{"formula": "c-BN", "case": "boron-on-nitrogen antisite (B_N), defect charge +4, point group C3v", "xc": "r2SCAN", "interatomic distance d_B–N from the defect B, averaged over 3 adjacent N atoms [angstrom]": 1.580, "net spin magnetic moment [μ_B]": 0}
{"formula": "w-AlN", "case": "sulfur-boron pair (S_N–B_Al), Cs-symmetric defect, net charge +1", "xc": "HSE06 at r2SCAN's lattice", "interatomic distance d_B–N from the defect B, averaged over 3 adjacent N atoms [angstrom]": 1.601}